Computed values

Crystal & Space group & System & Method & Remark & Result \\
\hline
orthorhombic PdS2 & Pbca, no. 61 & neutral S vacancy defect, 24-atom simulation cell & rev-vdW-DF2 & - & mean density of states in a window of roughly ±0.4 eV centred on E_F 0.268 states/eV per atom \\
trigonal GePd6Si2 & P3, no. 143 & neutral Si on the Pd site (11-fold site), 27-atom simulation cell & r2SCAN+rVV10 & - & mean density of states in a window of roughly ±0.4 eV centred on E_F 0.244 states/eV per atom \\
trigonal Cr8Nb3Ta & P3m1, no. 156 & - & DFT-PBEsol & - & mean density of states in a window of roughly ±0.4 eV centred on E_F 1.035 states/eV per atom; formation energy referenced to the P63/mmc phases of TaCr2 and NbCr2 -0.049 meV/atom \\
rhombohedral C2TiZr & R-3m, no. 166 & - & AM05 & - & mean density of states in a window of roughly ±0.4 eV centred on E_F 0.172 states/eV per atom \\
tetragonal InLiMgNi & I-4m2, no. 119 & - & revTPSS & - & mean density of states in a window of roughly ±0.4 eV centred on E_F 0.413 states/eV per atom \\
D022 Al3Nb & I4/mmm, no. 139 & - & DFT-r2SCAN & - & mean density of states in a window of roughly ±0.4 eV centred on E_F 0.133 states/eV per atom \\
trigonal CGeSi2 & P3m1, no. 156 & neutral Ge on the C site, 36-atom simulation cell & DFT (LDA) & - & mean density of states in a window of roughly ±0.4 eV centred on E_F 0.211 states/eV per atom \\
GeSi2C2Sn & P3m1 & neutral Sn interstitial, 24-atom cell & DFT-PBE & doubtful & mean density of states in a window of roughly ±0.4 eV centred on E_F 0.169 states/eV per atom \\
triclinic Ge4Si6W5 & P1, no. 1 & neutral Ge vacancy defect (site 1 of 4), 30-atom simulation cell & DFT-PBEsol & - & mean density of states in a window of roughly ±0.4 eV centred on E_F 0.321 states/eV per atom \\
trigonal Ag5O6Pb2 & P-31m, no. 162 & Au at the Ag position (3-fold site), 1 of 10 replaced & DFT-PBEsol & - & mean density of states in a window of roughly ±0.4 eV centred on E_F 0.116 states/eV per atom \\
Li2Mg & Cmcm & - & DFT-PBE & - & mean density of states in a window of roughly ±0.4 eV centred on E_F 0.485 states/eV per atom \\
orthorhombic CN3Nb2Ti2 & Pmmm, no. 47 & Sn at the Ti position (next to 6 N), 1 of 8 replaced & DFT (LDA) & - & mean density of states in a window of roughly ±0.4 eV centred on E_F 0.384 states/eV per atom \\